Calculated properties

With r2SCAN+rVV10, we obtain for an H-type WSe$_{2}$/MoSe$_{2}$ heterobilayer with AbA/CbC stacking (bottom/top) (atomic planes listed from the bottom, A/B/C for anions, layers strained to share one in-plane unit cell) (remark: not checked against measurements) a calculated bandgap of 1.35 eV. With HSE06 on r2SCAN+rVV10 geometries, we obtain for antipolar orthorhombic (Pbca) ZrO2 (stress-free) a calculated bandgap of 5.49 eV. Calculations on layered hexagonal (held flat) GaN with O on 12.5% of the anion sites and compensating vacancies on 4.17% of the cation sites (stress-free, Ga46N42O6 cell) with HSE06 on r2SCAN+rVV10 geometries (remark: this method missed its lab check) yield a calculated bandgap (counting any defect levels) of 2.74 eV. Calculations on perovskite SrTiO$_{3}$:La,Al (1 La_Sr + 1 Al_Ti per 4 f.u.) ((001) film, biaxial strain ε = -1%, minimum-energy configuration among those sampled, P2) with DD-PBE0 on r2SCAN+rVV10 geometries (remark: not checked against measurements; for one orientation of the dopants) yield a calculated bandgap of 3.59 eV. Calculations on Al-doped rutile TiO$_{2}$ with 2 Al replacing Ti and 1 O vacancy per 8 formula units (most energetically favorable configuration examined, (001) film with -1% biaxial misfit strain, symmetry Cm) with HSE06 on r2SCAN+rVV10 geometries (remark: not checked against measurements) yield a calculated bandgap of 3.83 eV. With HSE06 on r2SCAN+rVV10 geometries, we obtain for vacancy-compensated Sr-doped Pca2₁ HfO$_{2}$, Sr on 3.12% of cation sites and vacancies on 1.56% of O sites ((111) film, -3% biaxial strain, one Hf$_{31}$SrO$_{63}$ SQS, lowest-barrier unconstrained switching path found, 32 f.u.) a calculated bandgap (at the transition state) of 5.31 eV. Calculations on La,Si-codoped polar orthorhombic (Pca2_1) ZrO$_{2}$ with La on 6.25% and Si on 3.12% of the cation sites and compensating vacancies on 1.56% of the O sites (stress-free, single Zr$_{29}$La$_{2}$SiO$_{63}$ special quasirandom structure, collective polarization reversal through the nonpolar tetragonal intermediate) with HSE06 on r2SCAN+rVV10 geometries yield a calculated bandgap (at the transition state) of 5.17 eV. With PBEsol, we obtain for polar orthorhombic (Pca21) ZrO$_{2}$ with Ti on 6.25% of the cation sites ((001)-oriented film at +2% biaxial strain, single Zr$_{30}$Ti$_{2}$O$_{64}$ special quasirandom structure) (remark: not checked against measurements) a calculated bandgap (counting any defect levels) of 3.09 eV. With PBEsol, we obtain for vacancy-compensated Mg-doped Pca2₁ Hf$_{0.5}$Zr$_{0.5}$O$_{2}$, Mg on 3.12% of cation sites and vacancies on 1.56% of O sites ((001)-oriented film at -3% biaxial strain, single Zr$_{16}$Hf$_{15}$MgO$_{63}$ special quasirandom structure) (remark: not checked against measurements) a calculated bandgap (counting any defect levels) of 3.70 eV. With PBEsol, we obtain for wurtzite GaN with 8.33% Mg and 8.33% Hf on the cation sublattice ((0001)-oriented film at +2% biaxial strain, single Ga$_{40}$Mg$_{4}$Hf$_{4}$N$_{48}$ special quasirandom structure) (remark: the same calculation in HSE06 missed its lab check) a calculated bandgap (counting any defect levels) of 1.60 eV. With r2SCAN+rVV10, we obtain for layered hexagonal Al$_{0.67}$Sc$_{0.33}$N (layers constrained to be planar) co-doped with 8.33% Ca on the cation sublattice and 8.33% O on the anion sublattice (zero stress, one Al$_{28}$Sc$_{16}$Ca$_{4}$N$_{44}$O$_{4}$ special quasirandom structure (SQS)) (remark: the same calculation in HSE06 missed its lab check) a calculated bandgap (counting any defect levels) of 1.88 eV. With r2SCAN+rVV10, we obtain for the (11$\bar{2}$0) 180° domain wall in wurtzite AlN (armchair inversion domain wall, biaxial strain of +1% normal to the polar axis) (remark: not checked against measurements; small changes of the gap are unreliable) a calculated bandgap (of a single domain, on the supercell's k-mesh) of 4.68 eV, a calculated bandgap (with the walls, on the supercell's k-mesh) of 4.55 eV, a valence-band offset relative to a single domain of 0.10 eV and a conduction band edge relative to a single domain's of -0.03 eV. Calculations on Ge-doped tetragonal Hf$_{0.5}$Zr$_{0.5}$O$_{2}$ (P42/nmc) with 6.25% of the cation sites substituted (Hf$_{15}$Zr$_{15}$Ge$_{2}$O$_{64}$ SQS supercell, one configuration, matched to the polar phase's (111) plane at 0% biaxial strain, own lowest-energy orientation) with HSE06 on r2SCAN+rVV10 geometries (remark: not checked against measurements) yield a calculated bandgap (counting any defect levels) of 5.97 eV. Calculations on wurtzite Al0.83Sc0.17N with Y on 12.5% of the cation sites (stress-free, one quasi-random Al34Sc8Y6N48 cell) with HSE06 on r2SCAN+rVV10 geometries (remark: this method missed its lab check) yield a calculated bandgap (counting any defect levels) of 4.47 eV. With HSE06 on r2SCAN+rVV10 geometries, we obtain for cubic zinc-blende AlN with 12.5% of the cations substituted by Zn and 12.5% by Ti (zero stress, one Al$_{36}$Zn$_{6}$Ti$_{6}$N$_{48}$ special quasirandom structure (SQS)) (remark: this method missed its lab check) a calculated bandgap (counting any defect levels) of 2.82 eV. Calculations on antipolar orthorhombic (Pbca) Hf$_{0.5}$Zr$_{0.5}$O$_{2}$ doped with 12.5 cat.% In, charge-compensated by oxygen vacancies on 3.12% of the O sites (zero stress, one Hf$_{14}$Zr$_{14}$In$_{4}$O$_{62}$ special quasirandom structure (SQS)) with r2SCAN+rVV10 (remark: not checked against measurements) yield a calculated bandgap (counting any defect levels) of 4.10 eV. Calculations on zinc blende GaN with Zn on 4.17% of the cation sites and Ta on 2.08% of the cation sites (stress-free, one quasi-random Ga45Zn2TaN48 cell) with HSE06 on r2SCAN+rVV10 geometries (remark: this method missed its lab check) yield a calculated bandgap (counting any defect levels) of 2.43 eV. Calculations on beryllium-doped wurtzite ZnO (8.33% of cation sites) ((0001)-oriented film at -2% biaxial strain, single Zn$_{44}$Be$_{4}$O$_{48}$ special quasirandom structure) with HSE06 on r2SCAN+rVV10 geometries (remark: this method missed its lab check) yield a calculated bandgap (counting any defect levels) of 2.79 eV. Calculations on tetragonal (P42/nmc) ZrO2 with Ga on 6.25% of the cation sites and compensating vacancies on 1.56% of the O sites (clamped to the polar phase's (001) plane at 0% biaxial strain, in its own lowest orientation, one quasi-random Zr30Ga2O63 cell) with PBEsol (remark: not checked against measurements) yield a calculated bandgap (counting any defect levels) of 3.86 eV. Calculations on boron-doped zinc blende AlN, 12.5 at.% on the cation sublattice (zero stress, one Al$_{42}$B$_{6}$N$_{48}$ special quasirandom structure (SQS)) with HSE06 on r2SCAN+rVV10 geometries (remark: this method missed its lab check) yield a calculated bandgap (counting any defect levels) of 4.41 eV. Calculations on wurtzite AlN with Ga on 16.7% of the cation sites (stress-free, one quasi-random Al40Ga8N48 cell) with HSE06 on r2SCAN+rVV10 geometries (remark: this method missed its lab check) yield a calculated bandgap (counting any defect levels) of 5.16 eV. With HSE06 on r2SCAN+rVV10 geometries, we obtain for a 5-layer stack of WSe2 in AbA BcB CbC BaB AcA stacking (stacking written from the bottom layer up, anion sites capitalized) (remark: not checked against measurements) a calculated bandgap of 1.62 eV. With r2SCAN, we obtain for Gd,Si-codoped polar orthorhombic (Pca2_1) HfO$_{2}$ with Gd on 6.25% and Si on 3.12% of the cation sites and compensating vacancies on 1.56% of the O sites (zero stress, one Hf$_{29}$Gd$_{2}$SiO$_{63}$ special quasirandom structure (SQS)) (remark: not checked against measurements; 4f levels left out) a calculated bandgap (counting any defect levels) of 4.53 eV. With HSE06 on r2SCAN+rVV10 geometries, we obtain for wurtzite GaN with La on 16.7% of the cation sites ((0001) film at 0% biaxial strain, one quasi-random Ga40La8N48 cell, uniform polarization reversal through the layered hexagonal structure) a calculated bandgap (at the transition state) of 2.16 eV.